CoV3Ti2 (R-3m, no. 166) / r2SCAN / absorptive part of the interband relative permittivity at 3 eV: 20 / absorptive part of the interband relative permittivity at 5 eV: 8.9
ZrIrSi2 (Cmcm) / r2SCAN / stiffness coefficient c44: 53.4 GPa / stiffness coefficient c55: 63.7 GPa / stiffness coefficient c66: 68.5 GPa
Cr2Cs2O7 (C2/c, no. 15) / HSE06 / theoretical Eg (direct): 4.39 eV / theoretical E_gap with SO coupling: 4.36 eV
PtYB4 (I4/mmm, no. 139) / r2SCAN / reflectance at a wavelength of 450 nm: 38 % / reflectance at a wavelength of 550 nm: 47 % / reflectance at a wavelength of 633 nm: 47 % / reflectance at a wavelength of 650 nm: 48 %